Q: What does r2SCAN+rVV10//rev-vdW-DF2 give for hydrogen transfer from adsorbed SiHN(C(CH<sub>3</sub>)(NCH<sub>3</sub>))(CH<sub>3</sub>) to the Ru/Si-terminated CsCl-type RuSi(110) surface leaving adsorbed SiN(C(CH<sub>3</sub>)(NCH<sub>3</sub>))(CH<sub>3</sub>) (remark: not checked against measurements)?
A: The reaction energy with each species adsorbed separately is 0.35 eV.

Task: estimate the RPBE//rev-vdW-DF2 result for BH<sub>2</sub>OH* dissociation into BH<sub>2</sub>* and OH* on Ru(0001) (remark: not checked against measurements).
Answer: reaction energy with each species adsorbed separately 0.89 eV

Q: What does optB88-vdW//rev-vdW-DF2 give for the reaction SiI3N(CH3)2* → SiI2N(CH3)2* + I* on Si-terminated hexagonal MoSi2(10-11) (remark: not checked against measurements; the surface itself rearranges)?
A: The reaction energy with each species adsorbed separately is -1.43 eV.

Task: estimate the r2SCAN+rVV10//rev-vdW-DF2 result for the decomposition of surface-bound SiBr<sub>2</sub>N(CH<sub>3</sub>)<sub>2</sub> to surface-bound N(CH<sub>3</sub>)<sub>2</sub> and SiBr<sub>2</sub> on silicon-terminated C54-TiSi<sub>2</sub>(111) (remark: not checked against measurements).
Answer: reaction energy with each species adsorbed separately 0.33 eV